Within scalar-relativistic r2SCAN, an isolated pair of neutral N and Sb atoms (lowest electronic state found) is found to have a highest occupied molecular orbital energy at a separation of 1 Å of -3.02 eV, a highest occupied molecular orbital energy at a separation of 1.1 Å of -3.75 eV, a highest occupied molecular orbital energy at a separation of 1.2 Å of -4.70 eV, a highest occupied molecular orbital energy at a separation of 1.3 Å of -5.44 eV, a highest occupied molecular orbital energy at a separation of 1.4 Å of -5.96 eV and a highest occupied molecular orbital energy at a separation of 1.5 Å of -6.34 eV.
Within r²SCAN, Al,Si-codoped polar orthorhombic (Pca2_1) Hf<sub>0.5</sub>Zr<sub>0.5</sub>O<sub>2</sub> with Al on 12.5% and Si on 6.25% of the cation sites and compensating vacancies on 3.12% of the O sites (stress-free, one quasi-random Hf13Zr13Al4Si2O62 cell) (remark: not checked against measurements; the polar phase is strongly distorted) is found to have an a lattice parameter of 5.261 Å, a cell parameter b of 4.985 Å and a unit-cell edge c of 5.031 Å.
Within one-shot HSE06 on r2SCAN+rVV10 orbitals and geometries, a freestanding HfO<sub>2</sub> membrane with (011) faces and 8 cation layers, derived from the polar oIII polymorph (Pca2_1) (polar axis c, with 3 H2O taken up on each face per 37 Å² cell) (remark: not checked against measurements; includes the effect of the field from its faces' net charge) is found to have a surface excess energy per unit area relative to the parent crystal and gaseous H<sub>2</sub>O at 0 K, averaged over both sides of 0.089 J m⁻² and an energy above the monoclinic bulk (space group P21/c), with H<sub>2</sub>O referenced to the free molecule at 0 K of 97.6 meV per cation.
Within RPBE//r2SCAN+rVV10, the reaction BH* → B* + H* (decomposition of an adsorbed fragment; the group's H moves to a surface Ge atom that is two bonds from its site) bridging the two atoms of one dimer (Ge and Ge) on otherwise clean 1 ML Ge/Si(001)-(2×1) (2.36 nm² cell) (remark: not checked against measurements; other bonds change too) is found to have a ΔE<sub>rxn</sub> of 0.05 eV.
Within ωB97M(2)//PBE0-D3(BJ), the gas-phase reaction Hf(NMe2)4 + NH3 → Hf(NH2)(NMe2)3 + HNMe2 (remark: not checked against measurements) is found to have a reaction enthalpy at 298 K of 7.9 kJ/mol.
Within transition-state theory on r2SCAN+rVV10, the etch step (*Si)2(*SiH)Si(NH2) + HF(g) → (*Si)(*SiH)SiF(NH2) + *SiH (HF breaking the Si-Si back bond) on Si(100)-(2×1) surface with one NH<sub>2</sub> and one H per dimer (all NH<sub>2</sub> on the same side of the dimer row) (1.18 nm² cell) (remark: this method missed its lab check on barriers) is found to have a log₁₀[r(1 Torr, 250 °C)/s⁻¹] for reaction from the gas phase (r per free site) of -5.3, a log₁₀[r(1 Torr, 600 °C)/s⁻¹] for reaction from the gas phase (r per free site) of -1.9, a log10(k/s⁻¹) for barrier crossing from the adsorbed state at 25 °C of -14.1, a log10(k/s⁻¹) for barrier crossing from the adsorbed state at 250 °C of -2.3 and a log10(k/s⁻¹) for barrier crossing from the adsorbed state at 600 °C of 4.1.
one Ta atom on free-standing monolayer 1H-WS2 with O in place of one S of the upper face was studied in HSE06+rVV10 on r2SCAN+rVV10 geometries (remark: not checked against measurements; a trap on the path costs more to leave; from below, a trap on the path costs more to leave), where its out-of-plane diffusion barrier across the sheet from the top side, from the landing site equals 2.76 eV and its ΔE‡ for upward passage through the sheet, relative to the landing site on the lower face equals 1.40 eV.
Within r2SCAN on r2SCAN+rVV10 geometries, a surface Rh atom (bonded to 9 Rh, and to Mg of the adsorbate; level with the adsorbate-free surface's top heavy atom; one of 2 alike) beside intact adsorbed MgCp2 on bare Rh(111) (coverage 1.01 per nm²) (remark: partly dissociated, with a bond stretched by over 18%; at best metastable, as a reacted form is lower) is found to have a ground-state Bader charge of Rh of -0.29 e, a Bader charge on Rh in the core-hole state, including the charge of the hole of -0.36 e and an initial-state Rh 3d5/2 CLS range over like atoms (max − min) of 0.07 eV.
Within CCSD(T)//PBE0-D3(BJ), the gas-phase reaction HfCl4 + H2O → HfCl3(OH) + HCl (remark: not checked against measurements) is found to have a reaction enthalpy at 298 K of 6.7 kJ/mol.
gaseous Ta(NEt2) (name: (diethylamido)tantalum) was studied in PBE0-D3(BJ)//ωB97X-D3(BJ), where its electronic energy of the quintet relative to the triplet equals 0.15 eV.
HCOO adsorbed on Ir(111) precovered with 11.6 F per nm² (1.03 nm² cell) was studied in rev-vdW-DF2 (remark: this method missed its lab check on clean surfaces), where its formation energy taking H<sub>2</sub>O(g), CH<sub>4</sub>(g) and H<sub>2</sub>(g) as reference states equals 0.61 eV and its ΔΔE_ads vs. clean surface (positive = weaker binding) equals -0.50 eV.
Within ωB97X-D3(BJ), the transition state of the gas-phase ligand exchange MoBr4 + Si2H6 → MoHBr3 + SiH3SiH2Br (triplet path) is found to have a Mo-Br distance (breaking bond) of 2.59 Å, a Mo–Br Mayer BO (bond being broken) of 0.71, a Si-H distance (breaking bond) of 1.77 Å, a Si–H Mayer BO (bond being broken) of 0.32, a Mo···H separation in the nascent bond of 1.71 Å and a Mayer bond order of the developing molybdenum–hydrogen bond of 0.60.
Within r²SCAN, C54 TiSi<sub>2</sub> with Sb substituted on Si sites at the (101) twin boundary (one solute atom per 0.80 nm², with a the shortest axis and c the longest) (remark: not checked against measurements; the host has moments that may be an artifact) is found to have a change in ideal work of separation per segregant atom, Rice-Wang thermodynamic model, segregant at its most favourable site on either fracture surface (negative if embrittling) of -2.08 eV, a change in work of separation per unit area (solute at its most stable site on either fracture surface) of -0.41 J m⁻² and a FS segregation energy of the solute from a substitutional site in bulk TiSi<sub>2</sub>, minimum-energy site on either fracture surface (negative = bound) of -1.78 eV.
Within harmonic transition-state theory on r2SCAN+rVV10//rev-vdW-DF2, the reaction cyclo[C(CHC)CCCHCHCH]* → CCHCHCHC(C)CHC* on Ru(10-11) (remark: the same calculation in rev-vdW-DF2 missed its lab check on barriers; the barrier may be far too high, as the path may not begin at the reactant's lowest pose) is found to have a log10 of the forward rate coefficient in s⁻¹ at 200 °C of -0.3, a log10 of the forward rate coefficient in s⁻¹ at 300 °C of 2.2, a log10 of the forward rate coefficient in s⁻¹ at 400 °C of 3.9 and a base-10 logarithm of the reverse reaction rate constant in s⁻¹ at 300 °C of -2.7.
Within r2SCAN-D4//ωB97X-D3(BJ), the gas-phase dissociation GeMe3Et → GeMe3 + C2H5 (remark: not checked against measurements) is found to have a bond dissociation energy at 0 K of 2.97 eV.
the monocation [MgCl(H<sub>2</sub>O)<sub>5</sub>]⁺ in water solution (octahedral, singlet) was studied in ωB97M-V/SMD//B3LYP-D4 with 12 explicit outer waters, where its total intrinsic atomic orbital (IAO) charge on the outer waters equals 0.38 e.